DFT results

Task: estimate the revTPSS result for PbGe [F-43m].
Answer: density of states within about 0.2 eV of the Fermi level 0.178 states/eV per atom and mean Fermi velocity 8.239 10⁵ m/s